First-principles data

Q: What does DFT-r2SCAN give for V3Pd5 in Cmmm?
A: The density of electronic states at ε<sub>F</sub> is 0.99 per eV per atom.

Q: What does DFT-r2SCAN give for Y<sub>4</sub>PdPS<sub>2</sub> in P2/m?
A: The density of electronic states at ε<sub>F</sub> is 0.45 per eV per atom.

Q: What does DFT-r2SCAN give for Y<sub>2</sub>Rh<sub>4</sub>Ga<sub>5</sub> in Fmmm?
A: The density of electronic states at ε<sub>F</sub> is 0.54 per eV per atom.

Task: estimate the r²SCAN+rVV10 result for Sr<sub>2</sub>GaSnN in P2<sub>1</sub>/m.
Answer: density of electronic states at ε<sub>F</sub> 0.056 per eV per atom

Task: estimate the DFT-r2SCAN result for tetragonal Ag2NdSi2 in I4/mmm.
Answer: density of electronic states at ε<sub>F</sub> 0.21 per eV per atom

Task: estimate the r²SCAN+rVV10 result for CaLa<sub>2</sub>InO in P4/mmm.
Answer: density of electronic states at ε<sub>F</sub> 0.47 per eV per atom

Q: What does DFT-r2SCAN give for Ti2RuRh in Fm-3m?
A: The density of electronic states at ε<sub>F</sub> is 0.83 per eV per atom.

Task: estimate the DFT-r2SCAN result for CaLaPt8B2 in P6/mmm.
Answer: density of electronic states at ε<sub>F</sub> 0.34 per eV per atom

Task: estimate the DFT-r2SCAN result for Sc<sub>4</sub>AuSnN in Cmcm.
Answer: density of electronic states at ε<sub>F</sub> 0.55 per eV per atom

Q: What does DFT-r2SCAN give for Y<sub>3</sub>SiS<sub>2</sub> in Immm?
A: The density of electronic states at ε<sub>F</sub> is 0.26 per eV per atom.

Q: What does DFT-r2SCAN give for Sr3Ce2UN6 in C2/m?
A: The density of electronic states at ε<sub>F</sub> is 0.66 per eV per atom.

Task: estimate the DFT-r2SCAN result for MgPd9Bi2 in P4/mmm.
Answer: density of electronic states at ε<sub>F</sub> 0.23 per eV per atom

Q: What does DFT-r2SCAN give for YIr<sub>3</sub>Si<sub>7</sub> in R-3c?
A: The density of electronic states at ε<sub>F</sub> is 0.012 per eV per atom.

Task: estimate the DFT-r2SCAN result for V<sub>4</sub>AlC<sub>2</sub> in Cmcm.
Answer: density of electronic states at ε<sub>F</sub> 0.55 per eV per atom

Q: What does DFT-r2SCAN give for MgZrCdTl in Pmmm?
A: The density of electronic states at ε<sub>F</sub> is 0.38 per eV per atom.

Task: estimate the DFT-r2SCAN result for La<sub>2</sub>NiPdSb<sub>2</sub> in P-6m2.
Answer: density of electronic states at ε<sub>F</sub> 0.26 per eV per atom